Simulation summary

Task: estimate the r²SCAN result for hydrogen on the nitrogen site in tetragonal CrNbCN (space group P4/mmm, no. 123) (1 in every 8 substituted).
Answer: mean density of states in a window of roughly ±0.4 eV centred on E_F 0.332 states/eV per atom, total magnetic moment per cell 0.001 Bohr magnetons and maximum site-projected spin moment 2.691 Bohr magnetons

Q: What does v2-sregTM give for neutral interstitial boron in tetragonal MgTi2Rh3 (space group P4/mmm, no. 123) (periodic cell with 24 atoms)?
A: The mean density of states in a window of roughly ±0.4 eV centred on E_F is 0.609 states/eV per atom.